According to DFT (r2SCAN), Ti$_{3}$VO$_{8}$ (Cm) has an average volume per atom of 11.9 Å³/atom.